Computed values

Calculations on tungsten iridium oxide (WIrO6) in P4/mmm, tetragonal (under uniaxial strain of +2.4% in the [001] direction) with r2SCAN yield an average strain perpendicular to the loading direction of -0.190 %.